DFT results

- Gd2TiO5 in Pnma: hybrid DFT (HSE06) computed E_g^dir 5.32 eV, density 6.61 g/cm³, ΔE vs. competing phases -42 meV atom⁻¹
- NiPt2Te3 in C2/m: DFT (r2SCAN) modulus of rigidity 17 GPa, Young's modulus 45 GPa
- CuReO4 in P-3: r2SCAN+U+rVV10 energy of exfoliation 20.7 meV/Å^2, exfoliation energy without dispersion correction 1.9 meV/Å^2
- BaCu2SnSe4 in Ama2: hybrid DFT (HSE06) computed E_g^dir 1.57 eV, computed band gap with SOC 1.50 eV; vs experiment: band gap = 1.8 eV, band gap = 1.72 eV (orthorhombic)
- Sr2CrWO8 in I-4: DFT (r2SCAN) density 5.20 g/cm³, ΔE vs. competing phases 15 meV atom⁻¹, E_coh 5.85 eV/atom
- KNa3SiO4 in P-1: DFT (r2SCAN) enthalpy of formation -2.27 eV/atom
- K3BiO in P21/m: G0W0 with spin-orbit coupling computed E_g 1.40 eV
- Mg3Ga2SnO8 in P2/m: hybrid DFT (HSE06) net spin moment 0.00 μB per atom
- ilmenite NiTiO3 in R-3: DFT (r2SCAN) density 5.13 g/cm³, ΔE vs. competing phases -7 meV atom⁻¹, E_coh 6.05 eV/atom; vs experiment: density = 5 g/cm³ (hexagonal, 298 K)
- LaCoSi3 in I4mm, (110) surface, nonmagnetic calculation: DFT (r2SCAN) electron work function 3.92 eV
- Ba3Ge4Se in Pnma: hybrid DFT (HSE06) computed E_g 1.51 eV
- Ta2WC3 in P-3m1, (10-13) surface: DFT (r2SCAN) surface energy σ 1.80 J/m2
- Ti4GaC3Bi in R3m: DFT (r2SCAN) enthalpy of formation -0.72 eV/atom
- CaNi9Al10 in P3m1: DFT (r2SCAN) density 5.20 g/cm³, ΔE vs. competing phases 32 meV atom⁻¹, E_coh 4.60 eV/atom, density of states at the Fermi energy 0.37 per eV per atom
- UNi5 in F-43m: DFT (r2SCAN) net spin moment 0.02 μB per atom
- Ti4Sn11TeO32 in Fmmm: r2SCANh cell volume per atom 11.7 Å^3/atom
- Ca4SbAs in I4mm: hybrid DFT (HSE06) computed E_g 0.60 eV
- PdAl2Se3 in Cc: DFT (r2SCAN) bulk modulus 44 GPa
- HfW8Al in P4/m: DFT (r2SCAN) density 17.15 g/cm³, ΔE vs. competing phases 122 meV atom⁻¹, E_coh 7.35 eV/atom, density of states at the Fermi energy 0.49 per eV per atom
- K47Mg8Hg2I63 in C2: r2SCAN+rVV10 cell volume per atom 44.5 Å^3/atom
- Sc2Mn3Co in C2/m: DFT (r2SCAN) net spin moment 0.39 μB per atom
- Ba3Ir2O9 in P-3m1: r2SCAN, with HSE06's ε∞ ε(0) 16.7
- Rb3NbTeS3 in Pnma: r2SCAN+rVV10 ΔE vs. competing phases 11 meV atom⁻¹
- Na18PtV5Cl36 in P-1: hybrid DFT (HSE06) enthalpy of formation -1.78 eV/atom
- La6TaO12 in R-3: DFT (r2SCAN) largest atomic magnetic moment 0.15 Bohr magnetons, magnetization 0.04 T, abs(P(E_F)) 99 %, energy advantage of parallel spin alignment over the best alternative arrangement 11 meV per magnetic atom
- SrCaAlTaO6 in I-4: RPA on RPBE's orbitals, for r2SCAN's lowest face surface energy in the random phase approximation 1.46 J/m2
- quadruple perovskite GdCu3Mn4O12: DFT (r2SCAN) (remark: the magnetic order is undecided) net spin moment 0.15 μB per atom
- ScHf5N3 in C2/m, (001) surface: DFT (r2SCAN) surface energy σ 2.02 J/m2
- K4Ba4Bi4HfSn3O24 in I-42m: DFT (r2SCAN) enthalpy of formation -2.00 eV/atom
- TlVMoO6 in P-1, (001) surface: DFT-PBEsol E_vac − E_VBM 6.01 eV
- AlCrS3 in Cmc21: r2SCAN+rVV10 energy of exfoliation 18.7 meV/Å^2
- BaSrZr2Nb2Ge2O2 in P4/nmm, (001) surface: DFT (r2SCAN) electron work function 2.74 eV